Simulation summary

Formula & System & Method & Remark & Result \\
\hline
unsupported MgO(100) film (NaCl structure, Fm-3m, 7 cation layers) & unpassivated slab, 3×3 in-plane supercell, 1 Sr in place of Mg per 79 Å², dopants in the outermost cation plane & r2SCAN on r2SCAN+rVV10 geometries & not checked against measurements & solution energy (taking up rock-salt SrO and giving off rock-salt MgO) 0.185 eV per Sr; Δ(E$_{vac}$,near − E$_{vac}$,far) on doping (faces near to and far from the dopants) -1.06 eV \\
unsupported (111) nanosheet comprising 6 cationic layers of orthorhombic Pca21-ZrO$_2$ & polar axis c, 1 OH⁻ on the positive face and 1 H⁺ on the negative face, with 1 Sr for Zr and 1 O vacancy per 46 Å² cell, dopants in the outermost cation layer at the negative face & r2SCAN on r2SCAN+rVV10 geometries & not checked against measurements; includes a lasting rearrangement of the host & E$_{sol}$ (from rock-salt SrO, releasing m-ZrO$_2$) -1.294 eV per Sr \\